Calculations on the (1 1 0) surface plane of NaCl-type lanthanum monoselenide (10.6 Å film) with LDA yield a work function φ of 2.7 eV.
Calculations on Hg substituting for Ga (12-fold site) in In2AlGa5 (Fmmm) (20% Hg) with PBE+D3 yield a density of states within about 0.4 eV of the Fermi energy of 0.405 states/eV per atom.
Experimentally, AlAs (F-43m) has a formation enthalpy of -28 kcal/mol. Calculations on zinc-blende AlAs (F-43m) with r²SCAN (remark: doubtful: it includes the strain energy of another functional's geometry) yield a formation energy from the elements of -0.6 eV per atom.
Calculations on a nanosheet of Ti<sub>3</sub>WTe<sub>6</sub>S<sub>2</sub> with revPBE (remark: doubtful: it includes the strain energy of another functional's geometry) yield a mixing energy relative to isostructural W<sub>2</sub>Te<sub>3</sub>S and Ti<sub>2</sub>Te<sub>3</sub>S sheets of 24.38 meV/atom.
With PBE, we obtain for a neutral S-on-Nb antisite in a sheet of NbS2 (36-atom cell) a thickness between the outermost atoms of 3.392 Å, a mean outward relaxation of the nearest neighbours around the defect of 0.125 Å and a max. displacement of host atoms of 0.288 Å.
Calculations on the (10-10) surface plane of RuIr<sub>2</sub>NiAl<sub>4</sub> (No. 166) (6.0 Å film) with PBEsol yield a work function φ of 4.7 eV.
In experiments on Se (P3121), the band gap is 1.8 eV (0 K). With HSE06, we obtain for Se (P3121) a calculated maximum gap around the Fermi energy of 1.142 eV and a calculated E<sub>gap</sub> (HOMO-LUMO) of 1.142 eV.
Calculations on a nanosheet of BiSb<sub>3</sub>O<sub>4</sub>Br<sub>4</sub> with r2SCAN+rVV10 (remark: doubtful) yield an electron affinity χ of 4.9 eV.